When the B20 cobalt monosilicide (001) surface (P213) (8.9 Å thick) is calculated with SCAN (remark: doubtful: it includes the strain energy of another functional's geometry), the surface energy γ is 2.23 J m⁻². We ran PBEsol on the Pt2SSe3 (010) surface (Cm) (3.7 Å thick) and found that its surface energy γ is 0.68 J m⁻². When the GeSc2Te4 (100) surface (I-4m2) (5.8 Å thick) is calculated with CHGNet 0.3.0 (machine-learned potential), the surface energy γ is 0.14 J m⁻². When a (001)-oriented surface of palladium monosilicide (PdSi) (P213) (4.8 Å thick) is calculated with r²SCAN (remark: doubtful: it includes the strain energy of another functional's geometry), the surface energy γ is 0.58 J m⁻². We ran LDA on the (010) surface of SnS (Pnma) (6.0 Å film) (remark: doubtful: it includes the strain energy of another functional's geometry) and found that its surface energy γ is 0.57 J m⁻². We ran r²SCAN on the GeSiO4 (010) surface (Cmmm) (9.2 Å thick) and found that its surface energy γ is 1.36 J m⁻². We ran r²SCAN+D3(BJ) on the AlB2P2As (11-20) surface (P3m1) (7.0 Å thick) (remark: doubtful: it includes the strain energy of another functional's geometry) and found that its surface energy γ is 1.17 J m⁻². We ran LDA on the (010) surface of Lu2In3N5 (Immm) (9.5 Å film) (remark: doubtful: it includes the strain energy of another functional's geometry) and found that its surface energy γ is 1.18 J m⁻². When the (110) surface of BaNi2As2 (C2/m) (11.8 Å film) is calculated with PBE, the surface energy γ is 0.57 J m⁻². We ran MACE-MPA-0 (machine-learned potential) on the SnOS (001) surface (P213) (11.5 Å thick) and found that its surface energy γ is 0.78 J m⁻². When the In2GaAs3 (11-20) surface (P3m1) (8.5 Å thick) is calculated with r²SCAN, the surface energy γ is 0.55 J m⁻². We ran PET-OMat-S+D3(BJ) (machine-learned potential) on the ScInGaN3 (11-20) surface (P3m1) (6.3 Å thick) and found that its surface energy γ is 2.07 J m⁻². Experiment gives Pd (fcc, Fm-3m) a mean surface energy of 2.1 J/m². When a (001)-oriented surface of palladium (Pd) (Fd-3m) (4.8 Å thick) is calculated with SevenNet-0 (machine-learned potential), the surface energy γ is 1.57 J m⁻². We ran PBE on the zinc-blende aluminum antimonide (110) surface (11.0 Å thick) and found that its surface energy γ is 0.56 J m⁻². When the PdNiGe (001) surface (P4/nmm) (18.6 Å thick) is calculated with r²SCAN, the surface energy γ is 1.17 J m⁻². When the (100) surface of Ga4AlSb5 (Imm2) (6.5 Å film) is calculated with LDA, the surface energy γ is 0.69 J m⁻². We ran PET-MAD-S 1.6 (machine-learned potential) on the (100) surface of TaNbTe8 (P422) (13.3 Å film) and found that its surface energy γ is 0.06 J m⁻². We ran PET-OMat-S (machine-learned potential) on the (010) surface of CoNiCu (Imm2) (3.6 Å film) and found that its surface energy γ is 2.10 J m⁻². We ran WC on the c-boron nitride (110) surface (5.1 Å thick) (remark: doubtful: it includes the strain energy of another functional's geometry) and found that its surface energy γ is 3.28 J m⁻². When the (11-20) surface of GeSi3C3Sn (P3m1) (5.1 Å film) is calculated with PET-OMat-S (machine-learned potential), the surface energy γ is 1.08 J m⁻². We ran PET-MAD-S 1.6 (machine-learned potential) on the SrCa2F6 (10-10) surface (P-3m1) (6.8 Å thick) and found that its surface energy γ is 0.81 J m⁻². We ran PET-MAD-S 1.6 (machine-learned potential) on the (10-10) surface of PtPb (P63/mmc) (7.6 Å film) and found that its surface energy γ is 0.71 J m⁻². When the trigonal magnesium bismuthide (11-20) surface (7.1 Å thick) is calculated with revPBE+D3(BJ), the surface energy γ is 0.86 J m⁻². When the (100) surface of Al2GaPAs2 (Imm2) (7.9 Å film) is calculated with PBEsol, the surface energy γ is 0.81 J m⁻². When the InGa5P3As3 (10-10) surface (P31m) (6.0 Å thick) is calculated with PBE, the surface energy γ is 0.54 J m⁻².